Calculated properties

compound  method  remark  result  measured
TiSi on 6H-SiC(0001̄)  r2SCAN with HSE06 band edges  this method failed its lab check  electron barrier 1.02 eV; hole barrier 1.89 eV  -
RhAs on AlN(101̄0)  r2SCAN with HSE06 band edges  this method failed its lab check  electron barrier 3.03 eV; hole barrier 2.58 eV  -
a-Ti₀.₇Nb₀.₃O₂.₁₅ gate dielectric on GaN  r2SCAN with hybrid band edges  a learned potential made the glass; this method failed a lab check: barrier for electrons  electron barrier 0.752 eV  -
Yb3Si5 on SiGe(110)  r2SCAN with HSE06 band edges  -  electron barrier 0.59 eV; hole barrier 0.45 eV  -
Pt on CdSe(101̄0)  r2SCAN with HSE06 band edges  this method failed a lab check: a barrier's change between two contacts on one III–V crystal; this method failed a lab check: a barrier's change between two nitrides or other such compounds on Si or Ge  electron barrier 0.15 eV; hole barrier 1.26 eV  Pt on CdSe: Schottky barrier for electrons = 0.37 eV (300 K, n-type, highest reported value)
Rh₂P(110)/LaCrO₃(100) interface  r2SCAN+rVV10 with HSE06 band edges  this method failed a lab check: a barrier's change between two metals on one substrate  electron barrier 2.48 eV; hole barrier 1.92 eV  -
Gd₃Si₅ on Si(100), with interfacial W  r2SCAN with HSE06 band edges  this method failed its lab check; 4f levels left out  electron barrier 0.47 eV; hole barrier 0.65 eV  -
amorphous Mg0.6Al0.4O1.2 on Si  r2SCAN with hybrid band edges  a learned potential made the glass; this method failed its lab check  electron barrier 1.496 eV; hole barrier 3.786 eV  -
a-Ta₀.₈Mg₀.₂O₁.₆N₀.₄ gate dielectric on GaN  r2SCAN with hybrid band edges  a learned potential made the glass; this method failed a lab check: barrier for electrons  electron barrier 0.873 eV  -
P6/mmm NbAu2(10-11) on Ia-3 In2O3(110)  r2SCAN+rVV10 with HSE06 band edges  this method failed a lab check: a barrier's change between two metals on one substrate  electron barrier -0.32 eV; hole barrier 2.92 eV  -
a-Hf₀.₇Mg₀.₃O₁.₇ gate dielectric on ML WSe₂  r2SCAN with hybrid band edges  a learned potential made the glass; this method failed its lab check  electron barrier 1.982 eV; hole barrier 2.342 eV  -
Ti₅Si₄(001)/MgO(100) interface  r2SCAN+rVV10 with HSE06 band edges  this method failed a lab check: a barrier's change between two metals on one substrate  electron barrier 2.61 eV; hole barrier 4.08 eV  -
Cd on CdTe(110)  r2SCAN with HSE06 band edges  this method failed a lab check: a barrier's change between two contacts on one III–V crystal; this method failed a lab check: a barrier's change between two nitrides or other such compounds on Si or Ge  electron barrier 0.18 eV; hole barrier 1.06 eV  Cd on CdTe: Schottky barrier for holes = 1.18 eV
Er₃Si₅ on Si(110), with interfacial Sr  r2SCAN with HSE06 band edges  this method failed its lab check; 4f levels left out  electron barrier 0.50 eV; hole barrier 0.62 eV  -
Mo(110) on YAlO3(001) (orthorhombic perovskite structure)  r2SCAN+rVV10 with HSE06 band edges  -  electron barrier 3.03 eV  -
interface between Mo(110) and YOF(0001) (rhombohedral oxyfluoride type)  r2SCAN+rVV10 with HSE06 band edges  -  electron barrier 2.67 eV  -
I4/mmm Gd2BiO2(101) on R-3c TeO3(11-20)  r2SCAN+rVV10 with HSE06 band edges  this method failed a lab check: a barrier's change between two metals on one substrate; 4f levels left out  electron barrier -0.21 eV; hole barrier 3.35 eV  -
MnPt(001)/Si(100) interface  r2SCAN+rVV10 with HSE06 band edges  this method failed a lab check: a barrier's change between two metals on one substrate  electron barrier 0.63 eV; hole barrier 0.49 eV  -
a-La₀.₆Ca₀.₄O₁.₃ gate dielectric on Ge  r2SCAN with hybrid band edges  a learned potential made the glass; this method failed its lab check  electron barrier 2.456 eV; hole barrier 1.91 eV  -
Cmcm ScGe2(010) on Cmce P(010)  r2SCAN+rVV10 with HSE06 band edges  this method failed a lab check: a barrier's change between two metals on one substrate  electron barrier 0.17 eV; hole barrier 0.23 eV  -
Ca(111)/CaIr₂P₂(0001) interface  r2SCAN+rVV10 with HSE06 band edges  this method failed a lab check: a barrier's change between two metals on one substrate  electron barrier 0.44 eV; hole barrier 0.23 eV  -
ML HfS₂ contacted by Ta(111)  r2SCAN+rVV10 with HSE06 band edges  the sheet didn't stay whole; this method failed a lab check: a barrier's change between two contacts, against spectra  electron barrier 0.524 eV; hole barrier 1.529 eV  -
VB(010)/BaHfN₂(001) interface  r2SCAN+rVV10 with HSE06 band edges  this method failed a lab check: a barrier's change between two metals on one substrate  electron barrier -0.04 eV; hole barrier 2.18 eV  -
LaCuO₃(011̄2)/tetragonal BaTiO₃(110) interface  r2SCAN+rVV10 with HSE06 band edges  this method failed a lab check: a barrier's change between two metals on one substrate  electron barrier 2.39 eV; hole barrier 0.90 eV  -